Computed values

crystal & symmetry & system & theory & remark & result \\
\hline
Cd$_{2}$H$_{8}$PdPt & C2/m, No. 12 & - & DFT-r2SCAN & - & density of states within about 0.4 eV of the Fermi level 0.055 states/eV per atom \\
GaHf$_{2}$In$_{3}$Pd$_{6}$ & Cmmm, No. 65 & - & DFT-r2SCAN & - & density of states within about 0.4 eV of the Fermi level 0.343 states/eV per atom \\
Al$_{2}$O$_{9}$Sr$_{3}$Ti & P$\bar{3}$m1, No. 164 & ε$_{biax}$ = +1% in the (0001) plane, all other strains zero & rSCAN & - & density of states within about 0.4 eV of the Fermi level 0.547 states/eV per atom \\
GaMn$_{6}$Si$_{3}$Sn$_{2}$ & Cmmm, No. 65 & at p = 16 GPa & HSE03 & doubtful: the cell isn't fully relaxed & density of states within about 0.4 eV of the Fermi level 0.396 states/eV per atom; spin polarisation near the Fermi level -43.08 %; largest spin moment on one atom 2.975 μB \\
PdNi2ZnCd2 & I4mm & - & rev-vdW-DF2 & - & density of states within about 0.4 eV of the Fermi level 0.413 states/eV per atom \\
Ca$_{4}$SeSn$_{2}$Te$_{7}$ & Pm, No. 6 & - & DFT (LDA) & doubtful & density of states within about 0.4 eV of the Fermi level 0.361 states/eV per atom \\
CN$_{2}$NbTa$_{2}$ & Imm2, No. 44 & - & DFT-HSE06 & - & density of states within about 0.4 eV of the Fermi level 0.173 states/eV per atom \\
Au$_{2}$SrYZn$_{2}$ & C2/m, No. 12 & - & DFT-HSE06 & - & density of states within about 0.4 eV of the Fermi level 0.552 states/eV per atom \\